Calculated properties

rev-vdW-DF2 run on Si(OEt)4 adsorbed on bare θ-TaN(0001), ending in Ta, not dissociated, surface concentration 1.12E14 cm-2 (remark: the same calculation in r2SCAN+rVV10 missed its lab check; the surface is metastable, as it has a lower form; at best metastable, as a reacted form is lower in r2SCAN+rVV10) finished: adsorption energy, negative when adsorption is favourable = -2.52 eV
HSE06 (relaxed in HSE06) run on O vacancy occupied by a single H atom in amorphous In-Al-Zn-O (In:Al:Zn = 3:1:2), EF = CBM, chemical-potential references ½O2, ½H2 (remark: a learned potential made the glass; not checked against measurements; some of its traps are shallow in r2SCAN, and may ionise in a larger cell; at some sites another trap is over 1 eV lower) finished: standard deviation of the formation energy over sites, charge state -1 = 0.66 eV
r2SCAN on HSE06 geometries run on β-Si3N4 (P63/m), Se on N's site, charge -2, spin 1/2, on the N site with 3 Si at a mean 1.74 Å, about C1 symmetry, nucleus: Si with 4 N at 1.69 to 1.75 Å, 5.53 Å from the atom with the most spin (remark: this charge is never the stable one; the isotropic part lacks core polarization) finished: isotropic HFCC of ²⁹Si = -21.4 MHz, ²⁹Si dipolar hyperfine coupling T (A∥ = a_iso + 2T) = -1.10 MHz
r2SCAN+rVV10 run on amorphous InGaZnO4 with a surface OH density of 6.9 nm⁻², band of the symmetric C-H stretch of CH3 bonded to Sn (3 modes per cell) at the reacting site before the step O-SnMe3* + H2O → O-SnMe2(OH)* + CH4 (earlier: SnMe4 binds at O-H and loses Me as CH4), slab model with a cell area of 1.2 nm² (remark: not checked against measurements; one small patch, and a learned potential made the glass) finished: surface-normal component of the infrared intensity per cell = 7.3 km/mol
r2SCAN molecular dynamics run on AlSb (F-43m), Sb PKA, coordination 4 Al, 144-atom box, 0 K, recoil angle ≈3° to [-1-1-1] and 3° to a PKA-to-neighbor bond vector, impact parameter b = 0.1 Å for Al 2.7 Å ahead finished: maximum excursion d_max of the primary knock-on atom (PKA) following a recoil of 6.91 eV = 1.89 Å, maximum excursion d_max of the primary knock-on atom (PKA) following a recoil of 8.29 eV = 2.13 Å, maximum excursion d_max of the primary knock-on atom (PKA) following a recoil of 9.09 eV = 1.70 Å, maximum excursion d_max of the primary knock-on atom (PKA) following a recoil of 9.95 eV = 1.82 Å, maximum excursion d_max of the primary knock-on atom (PKA) following a recoil of 10.9 eV = 1.96 Å, maximum excursion d_max of the primary knock-on atom (PKA) following a recoil of 11.9 eV = 2.14 Å
r2SCAN+rVV10 run on BF3 adsorbed on a bare GaAs(110) slab, not dissociated, surface concentration 0.74E14 cm-2 (remark: this method missed its lab check) finished: adsorption energy, negative when adsorption is favourable = -0.53 eV
harmonic transition-state theory on rev-vdW-DF2 run on RhH(PF3)4* → Rh(PF3)4* + H* on Rh(111) already carrying 5.7 × 10¹⁴ NH/cm², periodic surface cell of 1.57 square nanometres (remark: this method missed its lab check on clean surfaces' barriers; an adsorbed state may be short-lived; may be too fast, as any rise to the separated fragments isn't counted) finished: log₁₀ of the forward rate constant kf (s⁻¹) at 200 °C = 12.3, log₁₀ of the forward rate constant kf (s⁻¹) at 300 °C = 12.5, log₁₀ of the forward rate constant kf (s⁻¹) at 400 °C = 12.6
transition-state theory on r2SCAN+rVV10 run on a-Y2Si2O7, reaction Si-O + NH3 → Si-NH2 + H-O of one molecule with one Si-O bond, for cleavage of an individual 1.61 Å Si–O bond chosen for a low-lying transition state, target Si bearing 4 O, departing O shared by 1 Si and 2 Y at 120° and 130° to that bond (remark: not checked against measurements; a learned potential made the glass; other bonds change too; may be several orders of magnitude too high; the search is unsure in glasses with a metal; rough, as the saddle's unstable mode wasn't resolved; the attacked bond doesn't fully break; a higher saddle may lie on the way; no tunnelling or back reaction) finished: log₁₀ k_eff (effective rate per bond in s⁻¹, equilibrium with 1 bar gas, 25 °C) = -11.4
r2SCAN+rVV10 run on a-SiO2 (4.1 OH/nm²), reaction O-H* + O-GaCl2* → (O)2GaCl* + HCl (later ligand exchange; following O-H* + GaCl3 → O-GaCl2* + HCl; the grafted Ga is bonded to one O and one OH of the surface), computational cell spanning 1.45 nm^2 (remark: one patch of a glass that a learned potential made) finished: theoretical E_LUMO − E_HOMO of the thin slab before the step (surface states counted) = 5.91 eV, theoretical HOMO–LUMO gap of the thin slab at the TS (including surface states) = 5.83 eV
rev-vdW-DF2 run on AbbA AbbA stacking of a parallel GaS bilayer, biaxial strain ε = +4%, site order: bottom to top, uppercase = anion (remark: not checked against measurements) finished: ΔE vs. AbbA BccB stacking = 75.33 meV per unit cell, vertical separation between the closest atomic planes of neighboring layers = 3.769 Å
r2SCAN+rVV10 run on (110)-oriented CuCl surface, reaction Cu(hfac)* → Cu vacancy + Cu(hfac)(g) at a top Cu atom (originally bonded to 3 Cl), in-plane supercell area: 1.60 nm2 (remark: not checked against measurements; the whole slab distorted, so it may not be the real surface) finished: desorption energy of the volatile etch product = 2.47 eV
r2SCAN meta-GGA run on amorphous oxide with a metal composition of In:Ga:Zn = 1:3:2, Zn atom (with a share of the trapped electrons; neighbours O at 1.94, 1.98 and 2.09 Å; nearest metal In at 2.59 Å; 1.91 Å from the defect) at an O vacancy (charge 0; the missing O was bonded to 2 In, 1 Ga and 1 Zn; nearest metals In at 1.8 Å, Zn at 1.9 Å, In at 2.3 Å, Zn at 3.2 Å and Ga at 3.2 Å) (remark: a learned potential made the glass; includes a lasting rearrangement of the glass) finished: change in atomic-sphere s occupancy Δns (same atom, with the defect minus without) = 0.09
r2SCAN meta-GGA run on corundum (Al2O3), complex formed by a Zn-for-Al substitution and a H interstitial defect (Zn_Al–H_i), overall spin moment 0 μB when the defect charge is 0, 1 μB when it is -1, metastable arrangement when it is -1 (remark: one charge is never the lowest (negative U); from an extrapolated curve; such values missed their lab check) finished: reorganization energy in charge state -1, from the optimized geometry of charge state 0 = 3.96 eV
r2SCAN on HSE06 geometries run on monoclinic ZrO2, complex formed by a C-for-O substitution and a Nb-for-Zr substitution (C_O–Nb_Zr), charge 0, spin 1/2, on the O site with 4 Zr at a mean 2.21 Å, about C1 symmetry, nucleus: C with 1 Nb at 2.01 Å and 3 Zr at 2.27 to 2.38 Å, part of the defect and with the most spin (remark: this charge is never the stable one) finished: spin density integrated over the atom's Voronoi cell = 0.681 electrons
optB88-vdW//rev-vdW-DF2 run on elementary step CH2NH* → CH2* + NH* over Al/Cu-terminated η2-CuAl(001) with lattice axes ordered b < c < a (remark: the same calculation in rev-vdW-DF2 missed its lab check) finished: activation energy from the adsorbed reactant = 1.60 eV, ETS relative to the gas-phase reactant = -0.70 eV
HSE06 (partly with r2SCAN force constants) + T-matrix and Boltzmann transport run on Ge, Sr on a lattice site (Sr_Ge), charge state -2, off-site Sr (interstitial–vacancy-like), free-carrier scattering neglected, defect concentration 1×10²⁰ cm⁻³ (remark: the same calculation in r2SCAN missed its lab check on dopants that give free carriers; from a small supercell, whose images affect the defect strongly; rough, as an atom is too loosely held to be harmonic) finished: mean phonon-defect scattering rate at 0.5 THz (mass perturbation only) = 0.00045 ns⁻¹, mean phonon-defect scattering rate at 1 THz (mass perturbation only) = 0.0084 ns⁻¹, mean phonon-defect scattering rate at 1.5 THz (mass perturbation only) = 0.062 ns⁻¹, mean phonon-defect scattering rate at 2 THz (mass perturbation only) = 0.57 ns⁻¹, mean phonon-defect scattering rate at 3 THz (mass perturbation only) = 1.3 ns⁻¹, mean phonon-defect scattering rate at 4 THz (mass perturbation only) = 0.61 ns⁻¹